Computed values

When barium substituting for hafnium adjacent to the hydrogen interstitial in baddeleyite-type hafnium dioxide (charge 0, spin 1/2, about C1 symmetry, nucleus: Hf with 8 O at 2.04 to 2.88 Å, 2.15 Å from the atom with the most spin) is calculated with HSE06 hybrid DFT (remark: this charge is never the stable one; the isotropic part lacks core polarization), the principal component of A(¹⁷⁷Hf) with the smallest absolute value is -9.27 MHz, the ¹⁷⁷Hf principal hyperfine coupling constant (middle by magnitude) is -9.65 MHz and the principal component of A(¹⁷⁷Hf) with the largest absolute value is -11.1 MHz.
We ran HSE06 hybrid DFT on tungsten substituting for hafnium adjacent to an oxygen interstitial in ordered Hf0.5Zr0.5O2 (space group #7) (polar orthorhombic phase, Hf and Zr in alternate (001) planes, charge -1, spin 1/2, about C1 symmetry, nucleus: Hf with 7 O at 2.02 to 2.35 Å, 3.66 Å from the atom with the most spin) (remark: hardly checked against measurements for such a metal; the isotropic part lacks core polarization) and found that its principal component of A(¹⁷⁷Hf) with the smallest absolute value is 7.95 MHz, its ¹⁷⁷Hf principal hyperfine coupling constant (middle by magnitude) is 8.12 MHz and its principal component of A(¹⁷⁷Hf) with the largest absolute value is 9.56 MHz.